LAK predicts that Lu3Ag2Al (No. 164) has a theoretical VBM–CBM gap of 0.00 eV. PBEsol predicts that Eu2O2S (No. 164) has a theoretical VBM–CBM gap of 0.00 eV. HSE06 gives Y2Ga2AlN5 (No. 160) a theoretical VBM–CBM gap of 2.63 eV. DD-r2SCANH gives RbSiH2 (C2) a theoretical VBM–CBM gap of 4.06 eV.